First-principles data

| crystal | symmetry | case | method | remark | distance from the C atom to its nearest neighbour, F (charge +1) [Å] | displacement of the C atom from the lattice site (charge +1) [Å] | distance from the C atom to its nearest neighbour, Ca (charge -1) [Å] | displacement of the C atom from the lattice site (charge -1) [Å] | distance from the C atom to its nearest neighbour, Ca (charge -2) [Å] | displacement of the C atom from the lattice site (charge -2) [Å] |
|---|---|---|---|---|---|---|---|---|---|---|
| CaF2 | Fm-3m | carbon-for-fluorine substitution (CF) | DFT-r2SCAN | this charge state isn't settled | 1.46 | 0.35 | 2.36 | 0.00 | 2.27 | 0.00 |